crystal  system  theory  remark  result
O interstitial in 10:1:1 (In:Ga:Zn) amorphous In-Ga-Zn oxide  charge 0, as a peroxide ion, with O bonded to In at 2.09 Å, In at 2.24 Å, and O bonded to Zn at 2.06 Å, In at 2.14 Å  r2SCAN  a learned potential made the glass  O–O bond length 1.472 Å; highest local vibrational mode frequency of the defect (harmonic, frozen host) 899 cm^-1; mean QTAIM charge of those O atoms -0.70 e
Cd adatom on free-standing DV-graphene with 4 rim C atoms exchanged for N  -  RPBE on r2SCAN+rVV10 geometries  the same calculation in r2SCAN+rVV10 missed its lab check  E<sub>ads</sub> at the most favorable site, referenced to the isolated atom, positive for binding 0.69 eV; E<sub>TS</sub> − E<sub>free</sub> atom for penetration through the sheet 0.21 eV; energy of the most strongly bound site measured from the adatom state on the pristine sheet -0.81 eV; energy of the penetration transition state referenced to the adatom on the pristine sheet 0.10 eV
O vacancy in low-density a-InGaZnO<sub>4</sub> (density 5.24 g/cm³)  168-atom supercell, sample 2  HSE06 (relaxed in HSE06) + transition-state theory with r2SCAN prefactors  a learned potential made the glass; not checked against measurements  E<sub>a</sub> from an Arrhenius fit of the defect diffusivity over 100–400 °C, charge state +2 1.51 eV; log₁₀(D₀ / cm² s⁻¹) for charge state +2, 100–400 °C -2.3
bare MgO(100) surface  reaction Mg* + Hdmae(g) → Mg(dmae)* + H* (on O) (dmae = 2-dimethylaminoethoxide) at a top Mg atom (originally bonded to 5 O), cell area 1.41 nm²  r2SCAN+rVV10  not checked against measurements  reaction energy of the ligand's uptake -1.12 eV